InGaN2, (100) film, about 8 Å thick ({11-20} on the underlying hexagonal axes), with Al for the outermost In by DFT-HSE06 → electron affinity 4.05 eV
RbTlAu2I4 in I222, (010) surface, 12.8 Å film by DFT-r2SCAN → electron affinity 3.09 eV
In3GaPAs3(11-20) slab in P3m1, 10.5 Å thick by DFT-r2SCAN → electron affinity 3.98 eV
Sn2ZnO3 in Pmn21, free-standing 2D crystal, 2 ML by DFT (LDA) → electron affinity 3.54 eV
CaZnAsCl in R-3m, sheet, 1 layer by DFT (LDA) → electron affinity 3.77 eV
NaBaAgSnSe4(100) slab in I-4, 7.4 Å thick by N12-SX → electron affinity 3.25 eV
LiTiSi2O6 pyroxene(001) slab, 7.4 Å thick by r2SCAN+D3(BJ) → electron affinity 4.53 eV
ZnSb2(100) slab in P21/c, 9.8 Å thick by DFT-HSE06 → electron affinity 3.50 eV
Tl2SeCl2Br4 in I4/m, (101) surface, 17.4 Å film by DFT (LDA) → electron affinity 4.94 eV
InAlSe2(100) slab in I4/mcm, 4.1 Å thick by DFT-PBEsol → electron affinity 5.32 eV
K2NiF4-type dipotassium tetrafluorozincate(100) slab, 10.2 Å thick by DFT-PBEsol → electron affinity 1.65 eV
brookite titanium(IV) oxide(010) slab, 13.8 Å thick by DFT (LDA) → electron affinity 5.80 eV; vs measured: TiO2 (rutile, P42/mnm): electron affinity 4 eV
Tl2ZnSiTe4(100) slab in I-42m, 8.3 Å thick by DFT-HSE06 → electron affinity 4.54 eV
KTlCdSnTe4 in I222, (010) surface, 4.2 Å film by DFT-PBEsol → electron affinity 4.47 eV
LiPoO2Br in P21/m, (010) surface, 4.1 Å film by BEEF-vdW → electron affinity 4.12 eV
BaAg2GeS4 in I222, (001) surface, 11.9 Å film by DFT-HSE06 → electron affinity 3.38 eV
MnNiF6(11-20) slab in R-3, 9.9 Å thick by r2SCAN+rVV10 → electron affinity 8.17 eV
CsRbO(11-20) slab in R3m, 8.2 Å thick by DFT-HSE06 → electron affinity 1.05 eV
Ag2GeS3 in Cc, (010) surface, 6.0 Å film by HSEsol → electron affinity 4.49 eV
LaYO2Te in I4mm, (100) surface, 8.0 Å film by rVV10 → electron affinity 1.83 eV
InTaOBr4 in C2, free-standing 2D crystal, 1 monolayer by DFT-PBEsol → electron affinity 5.29 eV
MgZn2O3 in P-3m1, (11-20) surface, 4.5 Å film by HISS → electron affinity 3.73 eV
Ga2NAs(11-20) slab in R3m, 5.4 Å thick by DFT-PBEsol → electron affinity 4.61 eV
NaBeP(11-20) slab in P63/mmc, 9.2 Å thick by r2SCAN+D4 → electron affinity 2.78 eV
CuAlSSe(010) slab in Cc, 7.6 Å thick by DFT-HSE06 → electron affinity 3.36 eV
SrHN in Cmcm, (001) surface, 13.6 Å film by DFT-r2SCAN → electron affinity 1.09 eV
FrPbCO3F(11-20) slab in P-6m2, 10.8 Å thick by DFT-PBEsol → electron affinity 2.06 eV
lead(II) selenate(001) slab in P21/c, 3.5 Å thick by DFT-r2SCAN → electron affinity 3.11 eV
Fr4RbBr5(001) slab in Immm, 12.8 Å thick by DFT-PBEsol → electron affinity 1.95 eV
MgCdS2(100) slab in Pna21, 3.5 Å thick by DFT-HSE06 → electron affinity 2.89 eV
Cd3HgSeTe3(010) slab in Cm, 4.5 Å thick by DFT-HSE06 → electron affinity 3.39 eV
Mg5CdS6(010) slab in C2/m, 5.5 Å thick by DFT-HSE06 → electron affinity 3.73 eV